Calculated properties

| crystal | symmetry | system | method | remark | result |
|---|---|---|---|---|---|
| wurtzite ZnO | P63mc | Na on Zn's site next to Si on Zn's site, in its lowest form at each charge | DD-r²SCAN | not checked against measurements | lowest eigenvalue of the elastic dipole tensor in charge state +1, with the Fermi level at the VBM (positive for lattice expansion) 0.9 eV; middle of the three eigenvalues of the elastic dipole P, charge state q = +1, Fermi level pinned at the VBM, P > 0 for expansion 2.7 eV; maximum eigenvalue of the elastic dipole tensor P_ij for q = +1 and E_F = E_VBM (positive = expansive) 5.0 eV |
| Mo at the Σ3 (112)[11̄0] coherent twin boundary in bcc W | - | substituting for W, 8.13 solute atoms per nm² | r²SCAN + Landauer transport | this method missed its lab check on pure metals' clean boundaries; the functionals differ widely on the added resistance; may not be converged | excess specific resistance relative to the clean boundary 0.029 fΩ m²; area-specific resistance 1.02 fΩ m²; average probability of electron reflection 46.2 %; area-normalized Landauer conductance 0.4506 ×10¹⁵ S/m² |
| reaction of [Fe(C₃H₄N₂)(H₂O)₅]²⁺ with C₃H₄N₂ in water to give [Fe(C₃H₄N₂)₂(H₂O)₄]²⁺ and H₂O | - | ligand, in any protonation state: imidazole | r²SCAN-D4/SMD//B3LYP-D4 with 12 explicit outer waters | the same calculation in ωB97M-V/SMD missed its lab check; the method's mean absolute error on like measurements is 2.9 log units | log₁₀ K_bind (25 °C) 1.0 |
| adsorbate-free Al(111) | - | surface Al atom (bonded to 2 Al, and to 3 F and Cl of the adsorbate; 1.9 Å above the adsorbate-free surface's top heavy atom) beside reacted ClF3 (split into Cl (on Al) and 3 × F (on Al)), coverage 0.91 per nm² | r²SCAN+rVV10 | other products may be lower | minimum bond distance r_min(Al–Al) 2.80 angstrom; longest Al-Al bond distance 2.95 angstrom; shortest Al(surface)–F(adsorbate) bond length 1.65 angstrom; distance from Al to its farthest bonded F neighbour in the adsorbate 1.89 angstrom; aluminum–chlorine bond distance to the adsorbate 2.34 angstrom |